Calculated properties

r2SCAN+rVV10 predicts that NaTlS (space group R-3m) has a formation energy of -0.81 eV per atom.
DFT (r2SCAN) gives MgRh2B2 (space group C2/c, #15) a formation energy of -0.35 eV per atom.
r2SCAN+U predicts that Mn5O6 (space group C2, #5) has a formation energy of -1.95 eV per atom.
DFT (r2SCAN) gives V4Co11Si5 (space group I4/m) a formation energy of -0.43 eV per atom.
DFT (r2SCAN) predicts that GdLuO3 (space group Pnma) has a formation energy of -3.75 eV per atom.
r2SCAN+rVV10 predicts that NiCoO2F (space group P-1) has a formation energy of -1.50 eV per atom.
r2SCAN+rVV10 predicts that BaThBr6 (space group C2/c, #15) has a formation energy of -2.13 eV per atom.
DFT-PBE gives Cs2MgPb4 (space group Cmc2_1, #36) a formation energy of -0.17 eV per atom.